Crystal & Space group & Case & Functional & Remark & Result \\
\hline
CoCu4In & No. 216 & - & PBEsol+DMFT & not the ground state & largest persistent d-electron local moment in the paramagnet 1.183 μ_B; largest unscreened (instantaneous) d-shell local moment 1.688 μ_B; ratio of the quasiparticle effective mass to the band mass 3.117 \\
TiSiC2 & P3m1 & at 12 GPa & PBEsol+DMFT & - & largest persistent d-electron local moment in the paramagnet 0.050 μ_B; largest unscreened (instantaneous) d-shell local moment 1.469 μ_B \\
Ta3NbW2C3 & P3m1 & - & PBEsol+DMFT & - & largest persistent d-electron local moment in the paramagnet 0.000 μ_B; largest unscreened (instantaneous) d-shell local moment 1.680 μ_B; ratio of the quasiparticle effective mass to the band mass 1.014 \\
CoNiW2As4 & No. 164 & fixed CoNiW2P4 cell & PBEsol+DMFT & - & largest persistent d-electron local moment in the paramagnet 0.065 μ_B; largest unscreened (instantaneous) d-shell local moment 1.283 μ_B; ratio of the quasiparticle effective mass to the band mass 1.104 \\
1T-VSe2 & - & - & PBEsol+DMFT & - & largest persistent d-electron local moment in the paramagnet 0.627 μ_B; largest unscreened (instantaneous) d-shell local moment 1.929 μ_B; ratio of the quasiparticle effective mass to the band mass 1.617 \\
CoW & No. 221 & - & PBEsol+DMFT & not the ground state & largest persistent d-electron local moment in the paramagnet 0.801 μ_B; largest unscreened (instantaneous) d-shell local moment 1.589 μ_B; ratio of the quasiparticle effective mass to the band mass 1.860 \\
Co2AlGa2 & P-3m1 & - & PBEsol+DMFT & - & largest persistent d-electron local moment in the paramagnet 0.205 μ_B; largest unscreened (instantaneous) d-shell local moment 1.359 μ_B; ratio of the quasiparticle effective mass to the band mass 1.402 \\
Ti3Mo3Ge2Si & P-62m & - & PBEsol+DMFT & - & largest persistent d-electron local moment in the paramagnet 0.165 μ_B; largest unscreened (instantaneous) d-shell local moment 1.756 μ_B; ratio of the quasiparticle effective mass to the band mass 1.150 \\
Cr6PdPtN2 & No. 225 & - & PBEsol+DMFT & - & largest persistent d-electron local moment in the paramagnet 1.031 μ_B; largest unscreened (instantaneous) d-shell local moment 2.307 μ_B; ratio of the quasiparticle effective mass to the band mass 2.109 \\
NbNiPt & No. 15 & biaxially strained by +1.5% in the (001) plane & PBEsol+DMFT & - & largest persistent d-electron local moment in the paramagnet 0.097 μ_B; largest unscreened (instantaneous) d-shell local moment 1.729 μ_B; ratio of the quasiparticle effective mass to the band mass 1.257 \\
WTi2Si6 & C222 & - & PBEsol+DMFT & - & largest persistent d-electron local moment in the paramagnet 0.066 μ_B; largest unscreened (instantaneous) d-shell local moment 1.637 μ_B; ratio of the quasiparticle effective mass to the band mass 1.069 \\
Hf2ZrTiN4 & No. 25 & - & PBEsol+DMFT & - & largest persistent d-electron local moment in the paramagnet 0.161 μ_B; largest unscreened (instantaneous) d-shell local moment 1.466 μ_B; ratio of the quasiparticle effective mass to the band mass 1.123 \\
TaNbW6 & Cmmm & - & PBEsol+DMFT & - & largest persistent d-electron local moment in the paramagnet 0.042 μ_B; largest unscreened (instantaneous) d-shell local moment 1.693 μ_B; ratio of the quasiparticle effective mass to the band mass 1.007 \\
Ta2ZrV2N5 & No. 156 & - & PBEsol+DMFT & - & largest persistent d-electron local moment in the paramagnet 0.089 μ_B; largest unscreened (instantaneous) d-shell local moment 1.686 μ_B; ratio of the quasiparticle effective mass to the band mass 1.073 \\
Mg4TaNbN6 & No. 8 & - & PBEsol+DMFT & - & largest persistent d-electron local moment in the paramagnet 0.000 μ_B; largest unscreened (instantaneous) d-shell local moment 1.548 μ_B \\
Au3Pd & Fmmm & - & PBEsol+DMFT & - & largest persistent d-electron local moment in the paramagnet 0.000 μ_B; largest unscreened (instantaneous) d-shell local moment 0.623 μ_B; ratio of the quasiparticle effective mass to the band mass 1.013 \\